First-principles data

vdW-DF3-opt2 run on BaOsB in P4/nmm, tetragonal finished: net magnetic moment μ = 0.00 μ_B/atom